DFT results

Ag2In2SiS6 (Cc), electrons; HSE06 with spin–orbit coupling; Seebeck coefficient S at T = 600 K and doping concentration 1e+18 cm⁻³ -408 μV/K; Seebeck coefficient S at T = 600 K and doping concentration 1e+19 cm⁻³ -218 μV/K; Seebeck coefficient S at T = 600 K and doping concentration 1e+20 cm⁻³ -75 μV/K